DFT results

Calculations on the I_Te defect (site 2 of 2) in La₆GeTe₃S₂ in C2/m (1 in every 9 substituted) with HSE06 yield a substitution energy of 0.90 eV.
With PBEsol, we obtain for an In₂CuNi₂(112̄0) slab in P3m1 (8.4 Å slab) a surface energy of 1.20 J/m².
With mBEEF, we obtain for the (10-10) surface of MgVN2 in R-3m (6.7 Å film) a net magnetic moment of 0.25 μB per atom.
With r²SCAN+SOC, we obtain for the (010) surface of BaRu2Ge2 in Fddd (10.5 Å film) a work function of 3.84 eV.
Calculations on a L10 PtV(101) slab (11.0 Å slab) with LDA yield a calculated band gap of 0.00 eV.
With PBEsol, we obtain for V₄N₃ in Fmmm a volume of 9.3 Å³ per atom.
With HSE06, we obtain for a Pd₃Ir(100) slab in I4/mmm (3.9 Å slab) a calculated band gap of 0.00 eV.
With r2SCAN, we obtain for the Va_Sb⁰ defect in Ni₄Zr₃Sb₂As₂ in Fmm2 (cell size N_atoms = 33) a mean outward shift of the defect site's first shell of neighbours of 0.243 Å and a largest shift of a host atom of 0.455 Å.
With WC, we obtain for the (110) surface of Au2AgZn in P4/mmm (10.4 Å film) (remark: doubtful) a density of states within about 0.2 eV of the Fermi level of 0.224 states/eV per atom.
Calculations on the Va_La⁰ defect (site 3 of 3) in La₅Ca₃Se₈ in R3̄m (cell size N_atoms = 32) with PBEsol yield a density of states within about 0.4 eV of the Fermi level of 0.389 states/eV per atom.
With HSE06, we obtain for the Seᵢ⁰ defect in Sc₂Se₃ in P3̄1c (supercell of 40 atoms, under selenium-rich conditions) (remark: doubtful: it includes the strain energy of another functional's geometry) a formation energy of 1.58 eV.
Calculations on the La_Sc defect in Sc₃O in R3̄c (1 in every 24 substituted) with r2SCAN yield a lattice constant a of 5.658 Å, a lattice constant c of 15.59 Å, a mean distance from the doped site to its 2 nearest neighbours of 2.519 Å and a change in volume per atom of 2.087 %.
With HSE06, we obtain for an Al₃Co(112̄0) slab in P3̄m1 (8.4 Å slab) a calculated band gap of 0.00 eV.
Calculations on W substituting for La (site 1 of 2) in cubic La2O3 in Ia-3 (1 in 16) with mBEEF (remark: doubtful: it includes the strain energy of another functional's geometry) yield a substitution energy of 7.91 eV.
Calculations on the Co_Zn defect in wurtzite ZnO (1 in every 24 substituted) with r²SCAN+rVV10 yield a net spin moment of the cell of 3.009 μB and a largest spin moment on one atom of 2.506 μB.
With SevenNet-l3i5 (machine-learned potential), we obtain for a Ru₂ScKO₆(100) slab in Imm2 (5.6 Å slab) a surface energy of 0.54 J/m².
Calculations on La4H11F in Cm with PET-MAD-S 1.6 (machine-learned potential) yield a volume of 12.5 Å³ per atom.
With PBEsol, we obtain for Zn₅Pd₆Fe in C2/m a density of states within about 0.4 eV of the Fermi level of 0.427 states/eV per atom, a spin polarisation near the Fermi level of -45.25 %, a shear modulus (Hill average) of 62.36 GPa, a Young's modulus (Hill average) of 166.8 GPa, a largest spin moment on one atom of 3.135 μB and a Poisson's ratio (Hill average) of 0.338.
Calculations on neutral interstitial vanadium in VNbTa₂O₁₀ in Amm2 (cell size N_atoms = 28) with HSE06 (remark: doubtful) yield a largest spin moment on one atom of 1.565 μB.
Calculations on GaPdMg₃ in Pmmn with LAK (remark: doubtful: it includes the strain energy of another functional's geometry) yield a formation energy of -0.33 eV per atom.
With BEEF-vdW, we obtain for MoNb₂HfC₄ in C2/m a density of states within about 0.2 eV of the Fermi level of 0.436 states/eV per atom.
Calculations on an Al₂HfSc₄(0001) slab in R3̄m (21.8 Å slab) with optB88-vdW yield a work function of 2.87 eV.
With PBEsol+D3, we obtain for MgBa₂S₂I₂ in I4/mmm a volume of 30.0 Å³ per atom.
Calculations on Nb substituting for Ti in TiNi2Te3 in P21/m (1 in 4) with rev-vdW-DF2 yield a density of states within about 0.4 eV of the Fermi level of 0.773 states/eV per atom.
Calculations on Ni₁₂PtFeCo₄ in P1̄ with PBEsol yield a mean distance from Pt to its 12 nearest neighbours of 2.517 Å.
With HSE12, we obtain for the Al_Be defect in Be₂LiNaP₂ in P3̄m1 (1 in every 8 substituted) (remark: doubtful) a net spin moment of the cell of 0.000 μB and a largest spin moment on one atom of 0.000 μB.
Calculations on a neutral Cu interstitial in BaAg2CuF8 in I-4 (24-atom cell, from the pure elements) with r2SCAN (remark: doubtful: the cell, or its vacuum, may be too small for this result) yield a formation energy of -1.99 eV.
Calculations on a two-dimensional structure of NbPo₂H in R3m (1L) with rev-vdW-DF2 yield an ionization potential of 4.42 eV.
With HSE06, we obtain for a HfNbCSn(112̄0) slab in P6₃mc (8.1 Å slab) a density of states within about 0.2 eV of the Fermi level of 0.372 states/eV per atom.
With optB88-vdW, we obtain for the Ir_Ge defect in rutile GeO₂ (1 in every 8 substituted) a substitution energy of 2.18 eV.
Calculations on Rh4CoNi5 in C2/m with PBEsol yield a lowest optical phonon at the zone centre (negative if imaginary) of 111.2 cm⁻¹.
Calculations on the Va_In⁰ defect (site 2 of 7) in In₇P₅Sb₂ in R3m (cell size N_atoms = 42) with PBEsol (remark: doubtful: it relaxed to a cell whose proportions differ from the given one's by over 8%) yield a calculated gap between filled and empty levels of 0.000 eV.